aqueous-phase [Au(C₁₀H₁₃N₂O₈)(OH)]−, distorted square pyramidal, singlet, ligand bound by 2 amine N and 2 carboxyl O, protonated at carboxyl O; ligand, in any protonation state: ethylenediaminetetraacetate; ωB97M-V/SMD//B3LYP-D4 with no outer waters; smallest Wiberg index between gold and a coordinated carboxyl oxygen: 0.38; highest Wiberg bond index for coordination of the ligand's carboxyl oxygen to gold: 0.41; highest Wiberg index of the Au–N(amine) bonds to the ligand: 0.40; WBI(Au–OH): 0.44